Computed values

reaction intermediate for In–N bond cleavage by F⁻ in In(NH$_{2}$)$_{2}$(NH$_{3}$)-NHIn(NH$_{2}$)$_{2}$(NH$_{3}$) (InN cluster model) in aqueous solution, 3 further explicit waters, etchant at 1 mol/L, a path on which the metal first binds the new group; at this point: with the bond whole and a new group other than water on the metal; B3LYP-D4/C-PCM; r(In–N_leaving) 2.287 Å